{"compound": "Co3Ag2Cu2", "space_group": "R3m", "method": "EAM (force field)", "remark": "without LO-TO splitting", "highest zone-center phonon frequency [cm⁻¹]": 281}
{"compound": "Co1 Ga3 Sc3 Sn2", "space_group": "P-62m", "method": "MACE-MPA-0 (machine-learned potential)", "remark": "without LO-TO splitting", "highest zone-center phonon frequency [cm⁻¹]": 215}
{"compound": "La1 Pd1 Si1 Zn2", "space_group": "Imm2", "method": "GGA-PBEsol", "remark": "without LO-TO splitting", "highest zone-center phonon frequency [cm⁻¹]": 311}
{"compound": "Pd3 Se2", "space_group": "Cmcm", "method": "GGA-PBEsol", "remark": "without LO-TO splitting", "highest zone-center phonon frequency [cm⁻¹]": 211}
{"compound": "Sc2ZrN2", "space_group": "R-3m", "method": "GGA-PBEsol", "remark": "without LO-TO splitting", "highest zone-center phonon frequency [cm⁻¹]": 525}
{"compound": "Ba1 In1 Pd1", "space_group": "P-62m", "method": "GGA-PBEsol", "remark": "without LO-TO splitting", "highest zone-center phonon frequency [cm⁻¹]": 135}
{"compound": "Au7 Ga2 Zn2", "space_group": "Imm2", "method": "GGA-PBEsol", "remark": "without LO-TO splitting", "highest zone-center phonon frequency [cm⁻¹]": 182}
{"compound": "Ga2 In1 Te3", "space_group": "Cm", "method": "rVV10", "remark": "without LO-TO splitting", "highest zone-center phonon frequency [cm⁻¹]": 248}
{"compound": "ordered Cd0.6Zn0.4S0.6Te0.4", "space_group": "Cm", "method": "PET-OMat-S (machine-learned potential)", "remark": "without LO-TO splitting", "highest zone-center phonon frequency [cm⁻¹]": 284}
{"compound": "N1 Ti1 V2", "space_group": "P4/nmm", "method": "GGA-PBEsol", "remark": "without LO-TO splitting", "highest zone-center phonon frequency [cm⁻¹]": 638}
{"compound": "Cu1 Hf1 N1 S1", "space_group": "R-3m", "method": "PET-OMat-S (machine-learned potential)", "remark": "without LO-TO splitting", "highest zone-center phonon frequency [cm⁻¹]": 578}
{"compound": "Co1 Te1 Y3", "space_group": "P21/m", "method": "GGA-PBEsol", "remark": "without LO-TO splitting", "highest zone-center phonon frequency [cm⁻¹]": 209}
{"compound": "Ca4 In1 Sb1", "space_group": "P4/mmm", "method": "GGA-PBEsol", "remark": "without LO-TO splitting", "highest zone-center phonon frequency [cm⁻¹]": 193}
{"compound": "Ba2SrZn", "space_group": "P4mm", "method": "GGA-PBEsol", "remark": "without LO-TO splitting", "highest zone-center phonon frequency [cm⁻¹]": 110}
{"compound": "Mg3PtPd2Ga3", "space_group": "P-62m", "method": "GGA-PBEsol", "remark": "without LO-TO splitting", "highest zone-center phonon frequency [cm⁻¹]": 256}
{"compound": "Ag1 Au4", "space_group": "C2/m", "method": "SevenNet-l3i5 (machine-learned potential)", "remark": "doubtful; without LO-TO splitting", "highest zone-center phonon frequency [cm⁻¹]": 122}
{"compound": "B1 Ca1 Co2 P1", "space_group": "I4mm", "method": "SevenNet-l3i5 (machine-learned potential)", "remark": "without LO-TO splitting", "highest zone-center phonon frequency [cm⁻¹]": 539}
{"compound": "Ba4 Mg3", "space_group": "I4/mmm", "method": "MACE-MPA-0 (machine-learned potential)", "remark": "without LO-TO splitting", "highest zone-center phonon frequency [cm⁻¹]": 173}
{"compound": "Ag1 Co3 Cu2", "space_group": "P3m1", "method": "PET-OMat-S (machine-learned potential)", "remark": "without LO-TO splitting", "highest zone-center phonon frequency [cm⁻¹]": 289}
{"compound": "Al1 In1 S3", "space_group": "C2/m", "method": "MACE-MPA-0+D3(BJ) (machine-learned potential)", "remark": "without LO-TO splitting", "highest zone-center phonon frequency [cm⁻¹]": 492}
{"compound": "Cl6 Fr2 Ta1", "space_group": "Fm-3m", "method": "GGA-PBEsol", "remark": "without LO-TO splitting", "highest zone-center phonon frequency [cm⁻¹]": 332}
{"compound": "Au2 Pt7", "space_group": "P-31m", "method": "GGA-PBEsol", "remark": "without LO-TO splitting", "highest zone-center phonon frequency [cm⁻¹]": 167}
{"compound": "Nb2IrPdSi2", "space_group": "Pmc21", "method": "GGA-PBEsol", "remark": "without LO-TO splitting", "highest zone-center phonon frequency [cm⁻¹]": 425}
{"compound": "Al6 Cu5 Ni1", "space_group": "Cmmm", "method": "MACE-MPA-0 (machine-learned potential)", "remark": "without LO-TO splitting", "highest zone-center phonon frequency [cm⁻¹]": 318}